First-principles data

Ti2NbMoN2 in Imm2, on the lattice of Ti2VMoN2 / r²SCAN / average nearest-neighbor distance 2.035 Å / average of the 3 shortest interatomic distances from the Nb site 2.038 Å
SrNi2B2N in I4/mmm, on the lattice of SrRh2B2N / r²SCAN / average nearest-neighbor distance 1.912 Å / average of the 4 shortest interatomic distances from the Ni site 2.217 Å
Ba3Bi2O5Se in P4/mmm, #123, in the unit cell of Ba3In2O5Se / r²SCAN / average nearest-neighbor distance 2.463 Å / average of the 5 shortest interatomic distances from the Bi site 2.130 Å
chalcopyrite-type zinc germanium phosphide, shear strain of +1.12% between the [100] and [001] directions / r²SCAN / average nearest-neighbor distance 2.337 Å / minimum first-shell distance around Zn 2.356 Å / distance from zinc to the furthest atom in its first coordination sphere 2.364 Å
Rb2SrCdCl6 in Fm-3m, #225, in the unit cell of Cs2SrCdCl6 / r²SCAN / average nearest-neighbor distance 2.890 Å / average of the 12 shortest interatomic distances from the Rb site 3.859 Å
Lu2AgSn in Fm-3m, #225, in the unit cell of Y2AgSn / r²SCAN / average nearest-neighbor distance 3.197 Å / average of the 8 shortest interatomic distances from the Lu site 3.197 Å
yttrium monosilicide in Cmcm, #63, in the unit cell of YGa / GGA-PBEsol / average nearest-neighbor distance 2.802 Å / average of the 2 shortest interatomic distances from the Si site 2.593 Å
In4P3As in P-43m, #215, in the unit cell of In4P3Sb / r²SCAN / average nearest-neighbor distance 2.621 Å / average of the 4 shortest interatomic distances from the As site 2.667 Å
Sr3PdAs4 in Immm, #71, +2.4% (001) biaxial strain, out-of-plane dimension fixed / r²SCAN / average nearest-neighbor distance 2.796 Å / minimum first-shell distance around Pd 2.534 Å / distance from palladium to the furthest atom in its first coordination sphere 2.534 Å
ScInSe2 in P63/mmc, #194, in the unit cell of ScInS2 / r²SCAN / average nearest-neighbor distance 2.759 Å / average of the 3 shortest interatomic distances from the Se site 2.658 Å
Lu4SnC2Sb in P-6m2, #187, in the unit cell of Sc4SnC2Sb / r²SCAN / average nearest-neighbor distance 2.516 Å / average of the 3 shortest interatomic distances from the Lu site 2.335 Å
AuGa in P63/mmc, #194 / GGA-PBEsol / average nearest-neighbor distance 2.644 Å / a 3.855 Å / unit cell dimension c 5.713 Å / average of the 6 shortest interatomic distances from the Ga site 2.644 Å
NiAuBi3 in P21/m, #11, shear strain of +2.25% between the [010] and [001] directions / r²SCAN / average nearest-neighbor distance 2.738 Å / minimum first-shell distance around Ni 2.601 Å / distance from nickel to the furthest atom in its first coordination sphere 2.864 Å
TiTa2Nb3 in P4/mmm, #123, in the unit cell of TiTa2Mo3 / r²SCAN / average nearest-neighbor distance 2.765 Å / average of the 8 shortest interatomic distances from the Nb site 2.770 Å
Ga3AlP2As2 in P3m1, #156, uniaxially strained by +2.4% along [1-100], zero transverse strain / r²SCAN / average nearest-neighbor distance 2.403 Å / minimum first-shell distance around Al 2.405 Å / distance from aluminum to the furthest atom in its first coordination sphere 2.474 Å
CuMg3Zn2 in Amm2, #38, in the unit cell of AgMg3Zn2 / r²SCAN / average nearest-neighbor distance 2.755 Å / average of the 12 shortest interatomic distances from the Cu site 2.887 Å
AuGeAs in R3m, #160, in the unit cell of AuSiAs / r²SCAN / average nearest-neighbor distance 2.373 Å / average of the 4 shortest interatomic distances from the Ge site 2.383 Å
ZnAlBO4 in I-4, #82, +1.6% (001) biaxial strain, out-of-plane dimension fixed / r²SCAN / average nearest-neighbor distance 1.601 Å / minimum first-shell distance around Al 1.782 Å / distance from aluminum to the furthest atom in its first coordination sphere 1.782 Å
Sc2B2O4SeS in Cm, #8, in the unit cell of Y2B2O4SeS / r²SCAN / average nearest-neighbor distance 1.765 Å / average Sc-site bond length (first coordination sphere) 2.612 Å
Mg2SnSiAs4 in I-4, #82, in the unit cell of Cd2SnSiAs4 / r²SCAN / average nearest-neighbor distance 2.476 Å / average of the 4 shortest interatomic distances from the Mg site 2.644 Å
WMoPtAl in F-43m, on the lattice of WMoNiAl / r²SCAN / average nearest-neighbor distance 2.640 Å / average of the 8 shortest interatomic distances from the Pt site 2.640 Å
AlB2-type ZrB2 in P6/mmm, +3% shear strain between [0001] and [1-100] / r²SCAN / average nearest-neighbor distance 2.056 Å / minimum first-shell distance around B 1.829 Å / distance from boron to the furthest atom in its first coordination sphere 1.829 Å
In3BP4 in R3m, #160, in the unit cell of Ga3BP4 / r²SCAN / average nearest-neighbor distance 2.193 Å / average of the 4 shortest interatomic distances from the In site 2.343 Å
MnGaO3 in P63/mmc, #194, in the unit cell of NiGaO3 / GGA-PBEsol / average nearest-neighbor distance 1.921 Å / average of the 6 shortest interatomic distances from the Mn site 2.028 Å